Compound & Space group & Case & Method & Remark & Result \\
\hline
SnBi$_{2}$Se$_{4}$ & - & isolated sheet & PBEsol & doubtful: it includes the strain energy of another functional's geometry & enthalpy of formation -0.35 eV per atom \\
Sr$_{4}$IrMnO$_{8}$ & P4/mmm, tetragonal & - & PBE+U & - & calculated k-mesh bandgap (can be wider than the actual bandgap, values under 0.1 eV given as 0) 0.00 eV \\
Bi$_{8}$S$_{9}$ & R$\bar{3}$m, rhombohedral & - & HSE06+D3(BJ) & - & calculated bandgap energy 0.00 eV \\
Pb$_{2}$TiTaO$_{6}$ & P4/mmm, tetragonal & - & SevenNet-l3i5 (machine-learned potential) & - & volume per atom 13.2 Å³/atom \\
YPb$_{2}$TaO$_{6}$ & Amm2, orthorhombic & [010] axis strained uniaxially by +1.5% & PBE & - & reciprocal of the direction-averaged inverse hole effective mass 0.784 m0; strain energy 1.187 meV/atom; σ (uniaxial, tension positive) 1.533 GPa \\
SrCo$_{2}$P$_{2}$ & I4/mmm, tetragonal & +1.6% [001] uniaxial strain, lateral dimensions fixed & PBEsol & - & average nearest-neighbor distance 2.384 angstrom; shortest center-to-vertex distance in the Co coordination polyhedron 2.191 angstrom; longest Co bond length in the first coordination shell 2.191 angstrom \\
WReS$_{4}$ & P$\bar{6}$m2, hexagonal & under 4.5 GPa pressure & r2SCAN & - & density of electronic states g(E) within roughly 0.2 eV on either side of the Fermi level 0.492 states/eV per atom; largest atomic spin magnetic moment 0.003 μ_B \\
HfZr$_{2}$TiO$_{8}$ & P2, monoclinic & +0.75% shear, axes [010] and [001] & PBEsol & - & average electron effective mass 0.83 m0 \\